Calculated properties

Q: What does r2SCAN+rVV10 give for the reaction MoH(C5H5)2* + H2 → MoH2(C5H5)2* + H* (with that H on an atom that held the fragment) on TiN(111), with a full layer of O in the places of the next N, and H on one O in three, carrying the product of O-H* + MoCp2H2 → O-MoH(C5H5)2* + H2 (0.93 nm² cell) (remark: not checked against measurements; a structure isn't fully relaxed; the precursor's own reaction is doubtful; the reference surface relaxed to a lower form)?
A: The E_a from the adsorbed state is 0.97 eV and the ΔE_TS (vs. separated reactants) is 0.85 eV.

Q: What does r2SCAN+rVV10 give for the reaction C4H7O2* + H2O → nPrCOOH + OH* at a full inhibitor layer of butanoic acid (bound by nPrCOOH + OH* → C4H7O2* + H2O; 3.4 per nm²) on amorphous SiO2 film surface with an areal OH density of 4.1/nm² (A = 1.45 nm² per cell) (remark: this method missed its lab check on layers' densities and losses; a higher saddle may lie on the way; one patch of a glass that a learned potential made; the slab has a lower form)?
A: The E_a from the adsorbed state is 0.91 eV and the ΔE_TS (vs. separated reactants) is 0.35 eV.

Task: estimate the r2SCAN+rVV10 result for MoO2Br2 adsorbed on a full inhibitor layer of aniline (bound by aniline → C6H6N* + ½ H2; 2.7 per nm²), less one molecule per cell, on bare W(110) (1.48 nm² cell) (remark: not checked against measurements).
Answer: ΔE_ads for the molecularly adsorbed state (negative = stable) -5.87 eV

Q: What does transition-state theory on HSE06-D3(BJ)//r2SCAN+rVV10 give for the reaction O-H* + HfCpCl3 → O-HfCl3* + CpH (HfCpCl3 = trichloro(cyclopentadienyl)hafnium) at a full inhibitor layer of acetylacetone (enol) (bound by Hacac + OH* → C5H7O2* + H2O; 3.3 per nm²), less one molecule per cell, on amorphous HfO2 film surface with an areal OH density of 6.7/nm² (surface cell area 1.19 nm², p = 10 Pa) (remark: not checked against measurements; one patch of a glass that a learned potential made; with estimated vibrations)?
A: The log10 of the forward rate constant from the adsorbed state (s⁻¹) at 250 °C is -1.3.

Q: What does transition-state theory on r2SCAN+rVV10 give for the reaction C6H18NSi2* + H2 → SiMe3(NHSiMe3) + H* at a full inhibitor layer of hexamethyldisilazane (bound by SiMe3(NHSiMe3) → Si2C6H18N* + ½ H2; 1.9 per nm²) on bare (0001) face of ruthenium (surface cell area 1.57 nm², p = 10 Pa) (remark: this method missed its lab check on layers' densities and losses)?
A: The E_A (Arrhenius) for volatile product desorption at 250 °C is 1.03 eV, the log10 of the product desorption prefactor in s⁻¹ (250 °C) is 17.5 and the log10(k_des/s⁻¹) of the gaseous product at 250 °C is 7.6.

Q: What does transition-state theory on r2SCAN+rVV10 give for the reaction Ru(EtCp)2 → Ru(EtCp)* + EtCp* (Ru(EtCp)2 = bis(ethylcyclopentadienyl)ruthenium) at a full inhibitor layer of 1,2,4-triazole (bound by triazole → C2H2N3* + ½ H2; 5.4 per nm²), less one molecule per cell, on bare (111) face of copper (surface cell area 1.48 nm², p = 10 Pa) (remark: not checked against measurements; a lower path may exist; a product has no bond to the surface, and might desorb; from a constrained structure, not a true saddle; the inhibitors move aside, over an unknown barrier; the product can fall back, so it assumes a further step that takes 1 s; with estimated vibrations)?
A: The log10 of net reaction events per site per second at 150 °C, disregarding competing reactions is -24.7, the log10 of net reaction events per site per second at 250 °C, disregarding competing reactions is -22.4 and the log10 of net reaction events per site per second at 350 °C, disregarding competing reactions is -20.9.